Simulation summary

The (110) surface plane of AuCoSi2 (Pmc2_1, #26) (9.0 Å thick layer) was studied in DFT (PBE), where its surface energy equals 1.12 J/m².